Simulation summary

According to optB86b-vdW on r2SCAN geometries, vacancy-mediated migration of La in orthorhombic dinickel silicide [Pnma, no. 62] (replacing nickel, paired with a nickel vacancy, b the shortest and c the longest axis) (remark: not checked against measurements; the host rearranges differently round the pair and the lone vacancy; in the lowest pair an atom of Si has filled the Ni vacancy and left its own site empty) has a solute–vacancy binding energy (positive = attractive) of 1.44 eV.
At the r2SCAN ΔSCF level, an N atom (bonded to 5 Ti at 2.05 to 2.10 Å; 2.2 Å from the defect's centre; 4.2 Å into the electrode from the electrode's outer plane) at a Ti vacancy (4.2 Å into the electrode from the electrode's outer plane) in a stack of TiN(001)/m-HfO$_2$(010)/TiN(001) stack with 3.7 extra O atoms per nm² (remark: atoms' shifts narrowly missed their lab check; one small model of the interface) shows a N 1s CLS vs. the same atom with the defect absent of -0.60 eV.
At the HSE06 level, interstitial In near the interface of amorphous HfO2 on amorphous InGaZn4O7 (4.4 Å into the amorphous InGaZn4O7 from interface 1, bonded to 5 O at charge +3, Fermi level at the VBM of amorphous InGaZn4O7, against tetragonal In) (remark: one site in one model; includes a wider rearrangement of the stack; the defect moves or rebonds away from this site; not converged with the cell's size; a hybrid's energy for a metal is a doubtful reference; not checked against measurements) shows an E$_{form}$(q = +3) of -6.02 eV.
At the DD-PBE0 on HSE06 geometries level, the Mg–Si complex ($\mathrm{Mg_{Al}}$–$\mathrm{Si_{Al}}$) in wurtzite aluminium nitride (charge +1, spin 1/2, about C1 symmetry, nucleus: Al with 4 N at 1.86 to 1.91 Å, 1.9 Å from the atom with the most spin) shows a Voronoi atomic spin population ρ of -0.003 electrons.
According to TASK on r2SCAN geometries, GaSb (F-43m) with Hg replacing 3.12% of the Ga atoms (5.5×10²⁰ cm⁻³) (periodic impurity array (q = 0), undoped r2SCAN+rVV10 latt. params., w/o SOC) (remark: not checked against measurements) has a band velocity at E$_F$ normalised to the undoped value after correction for band folding by the dopant array of 0.99, a band-unfolding weight on the Fermi surface of 86 %, a Hg band character at E$_F$ of 3.5 % and a pre-doping band weight on the replaced atom at E$_F$ of 0.7 %.
At the r2SCAN molecular dynamics level, the recoil ejection of N from the surface of clean Mo(100) + 15.2 N/nm² (one trajectory with 8.299 eV imparted along the outward normal to the topmost atom, N, held to the surface by 3 N-Mo bonds, 0.79 nm² surface cell at 0 K) shows a site-projected magnetic moment of the N (atomic spheres) at 5.23 fs of 0.00 μ_B, a site-projected magnetic moment of the N (atomic spheres) at 11.76 fs of 0.00 μ_B, a site-projected magnetic moment of the N (atomic spheres) at 21.47 fs of 1.39 μ_B, a site-projected magnetic moment of the N (atomic spheres) at 32.94 fs of 1.65 μ_B and a site-projected magnetic moment of the N (atomic spheres) at 52.46 fs of 1.81 μ_B.
According to PBEsol on r2SCAN geometries, Ga substituting for W in amorphous Ru$_{46}$W$_{28}$N$_{26}$ (averaged over the different sites) (remark: not checked against measurements; a learned potential made the glass; some hops end in hardly any well; only 2 sites gave a value; sites were chosen for an easy hop of the host's atom) has an energy barrier for hopping into an adjacent W vacancy of 0.40 eV.
At the r2SCAN+rVV10 level, In-La co-doped h-BN-like AlN (4.17% In, 4.17% La of cation sites), constrained to be planar (no applied stress, one SQS realization with cell contents Al$_{44}$In$_2$La$_2$N$_{48}$) shows a mean Bader net atomic charge on aluminum of 2.52 e, a mean Bader net atomic charge on indium of 1.64 e, a mean Bader net atomic charge on lanthanum of 1.77 e and a mean Bader net atomic charge on nitrogen of -2.45 e.